Calculations on ZrSnGe2 in C2/m with DFT-r2SCAN yield an atomic volume of 21.0 A^3/atom.